{"formula": "yttrium hypocarbide", "sg": "P6₃/mmc, no. 194", "xc": "r2SCAN", "density ρ [g cm⁻³]": 4.515, "mean distance to the closest neighbouring atom [angstrom]": 2.474, "unit-cell edge length a [angstrom]": 3.589, "unit-cell parameter c [angstrom]": 12.52, "minimum nearest-neighbour distance for Y [angstrom]": 2.474}
{"formula": "Zr₂AuAs₄", "sg": "P4̄m2, no. 115", "xc": "r2SCAN", "density ρ [g cm⁻³]": 8.213, "mean distance to the closest neighbouring atom [angstrom]": 2.675, "unit-cell edge length a [angstrom]": 3.770, "unit-cell parameter c [angstrom]": 9.662, "Au-site bond length averaged over the 4 nearest neighbours [angstrom]": 2.586}